Simulation summary

Crystal	Case	Functional	Result
abstraction reaction Ga(CH$_{3}$)$_{3}$ + O → Ga(CH$_{2}$)(CH$_{3}$)$_{2}$ + OH in the gas phase	-	ωB97X-D3(BJ)	ΔS‡ for the triplet channel referenced to the isolated reactants (T = 298 K, p = 1 bar) -107.4 J/(mol K); ZPE correction to ΔH‡ (triplet surface, relative to separated reactants) -15.5 kJ mol⁻¹
gas-phase oxidative addition IrCp + HI → IrHCpI	-	ωB97X-D3(BJ)	ΔS‡ for the triplet channel referenced to the isolated reactants (T = 298 K, p = 1 bar) -138.5 J/(mol K); ZPE correction to ΔH‡ (triplet surface, relative to separated reactants) 2.5 kJ mol⁻¹
the gas-phase abstraction Sn(CH3)4 + NH2 → Sn(CH2)(CH3)3 + NH3	-	ωB97X-D3(BJ)	activation entropy at 298 K and 1 bar relative to the separated reactants on the doublet surface -120.2 J/(mol K); ΔZPE‡ (doublet, relative to separated reactants) -2.1 kJ mol⁻¹
bimolecular gas-phase exchange Nb(C$_{2}$H$_{5}$)F$_{4}$ + Zn(C$_{2}$H$_{5}$)$_{2}$ → Nb(C$_{2}$H$_{5}$)$_{2}$F$_{3}$ + Zn(C$_{2}$H$_{5}$)F	-	ωB97X-D3(BJ)	entropy change from separated reactants to the transition state on the singlet potential energy surface at 298 K and 1 bar -192.2 J/(mol K); zero-point energy correction to the activation enthalpy from separated reactants (singlet pathway) 1.2 kJ mol⁻¹
gas-phase Cu(acac)2 + O -> Cu(CH$_{3}$C(O)CHC(CH$_{2}$)O)(acac) + OH	acac: acetylacetonate	ωB97X-D3(BJ)	activation entropy at 298 K and 1 bar relative to the separated reactants on the doublet surface -149.2 J/(mol K); ΔZPE‡ (doublet, relative to separated reactants) -10.0 kJ mol⁻¹
bimolecular gas-phase exchange SiBr$_{4}$ + AlI$_{3}$ → SiBr$_{3}$I + AlBrI$_{2}$	-	ωB97X-D3(BJ)	entropy change from separated reactants to the transition state on the singlet potential energy surface at 298 K and 1 bar -179.2 J/(mol K); zero-point energy correction to the activation enthalpy from separated reactants (singlet pathway) 1.0 kJ mol⁻¹
silyl-transfer reaction InCl$_{3}$ + Si$_{2}$Cl$_{6}$ → In(SiCl$_{3}$)Cl$_{2}$ + SiCl$_{4}$ in the gas phase	-	ωB97X-D3(BJ)	entropy change from separated reactants to the transition state on the singlet potential energy surface at 298 K and 1 bar -183.5 J/(mol K); zero-point energy correction to the activation enthalpy from separated reactants (singlet pathway) 1.4 kJ mol⁻¹
gas-phase formation of In(CH$_{3}$S)F$_{2}$ and HF from InF$_{3}$ and CH$_{3}$SH by protonolysis	-	ωB97X-D3(BJ)	entropy change from separated reactants to the transition state on the singlet potential energy surface at 298 K and 1 bar -154.3 J/(mol K); zero-point energy correction to the activation enthalpy from separated reactants (singlet pathway) -1.5 kJ mol⁻¹
the gas-phase abstraction Ni(dmap)2 + OH → Ni(CH3N(CH2)CH2CH(CH3)O)(dmap) + H2O	dmap: 1-dimethylamino-2-propoxide	ωB97X-D3(BJ) (ωB97X-V for some structures)	activation entropy at 298 K and 1 bar relative to the separated reactants on the doublet surface -138.0 J/(mol K); ΔZPE‡ (doublet, relative to separated reactants) -1.7 kJ mol⁻¹
bimolecular gas-phase exchange AlH(CH$_{3}$)$_{2}$ + SiH$_{4}$ → AlH$_{2}$(CH$_{3}$) + SiH$_{3}$CH$_{3}$	-	ωB97X-D3(BJ)	entropy change from separated reactants to the transition state on the singlet potential energy surface at 298 K and 1 bar -162.0 J/(mol K); zero-point energy correction to the activation enthalpy from separated reactants (singlet pathway) 14.4 kJ mol⁻¹
gas-phase oxidative-addition pathway from Pt(CH$_{3}$)$_{2}$(CO)$_{2}$ + SiH$_{2}$Cl$_{2}$ to PtH(SiHCl$_{2}$)(CH$_{3}$)$_{2}$(CO)$_{2}$	-	ωB97X-D3(BJ)	entropy change from separated reactants to the transition state on the singlet potential energy surface at 298 K and 1 bar -181.7 J/(mol K); zero-point energy correction to the activation enthalpy from separated reactants (singlet pathway) 1.9 kJ mol⁻¹